Calculations on selenium-doped InSb (F-43m) with a dopant concentration of 9.0×10²⁰ atoms/cm³ (6.25% of the antimony replaced) (periodic array of neutral dopants, at the undoped r2SCAN+rVV10 lattice, no spin-orbit coupling) with DFT-r2SCAN (remark: the same calculation in HSE06 missed its lab check; the sampled k-points may miss some valleys) yield a m*_opt (electrons) of 0.219 m₀ and a Drude plasma frequency of 2.38 eV.
Calculations on bromine-doped ZnTe (F-43m) with a dopant concentration of 2.8×10²⁰ atoms/cm³ (1.56% of the tellurium replaced) (periodic array of neutral dopants, at the undoped r2SCAN+rVV10 lattice, no spin-orbit coupling) with DFT-r2SCAN (remark: the same calculation in HSE06 missed its lab check; the sampled k-points may miss some valleys) yield a m*_opt (electrons) of 0.234 m₀ and a Drude plasma frequency of 1.28 eV.